DFT results

formula & system & theory & remark & result \\
\hline
amorphous multicomponent oxide with In, Ga and Zn cations in a mole ratio of 4:1:1 & In atom (neighbours O at 2.06, 2.09, 2.11, 2.13 and 2.21 Å; nearest metal Ga at 3.13 Å; 2.48 Å from the defect) at an O vacancy (charge +2; the missing O was bonded to 3 In and 1 Ga; nearest metals Ga at 2.1 Å, In at 2.5 Å, In at 2.5 Å, In at 2.6 Å and Zn at 2.8 Å) & r2SCAN & not checked against measurements; a learned potential made the glass; without the cell's charged background, about 0.2 eV higher per unit of positive charge; with the core hole its sign may differ & initial-state contribution to the In 1s binding energy shift from the average over In atoms in the defect-free film 0.34 eV; initial-state chemical shift of the In 1s XPS binding energy from the same atom's defect-free value 0.56 eV \\
Pt(MeCp)Me3 adsorbed on hydroxylated monoclinic ZrO2(-111), with 4.5 bridging OH per nm² & coverage 0.75 per nm², intact & r2SCAN+rVV10 & not checked against measurements & adsorption energy (negative if bound) -0.93 eV \\